{"compound": "BaSe (barium selenide)", "space_group": "Fm-3m", "system": "at the lattice parameters of BaTe", "method": "r2SCAN", "remark": "without LO-TO splitting", "highest zone-center phonon frequency [cm⁻¹]": 61}
{"compound": "In2PAs", "space_group": "P-4m2", "system": "(001) in-plane biaxial strain of -1.5%", "method": "PET-OMAD-S (machine-learned potential)", "remark": "without LO-TO splitting", "highest zone-center phonon frequency [cm⁻¹]": 303}
{"compound": "Cs2TlMnF6", "space_group": "Fm-3m", "method": "PET-OMat-S (machine-learned potential)", "remark": "without LO-TO splitting", "highest zone-center phonon frequency [cm⁻¹]": 412}
{"compound": "TiWCo4", "space_group": "F-43m", "method": "EAM (force field)", "remark": "without LO-TO splitting", "highest zone-center phonon frequency [cm⁻¹]": 427}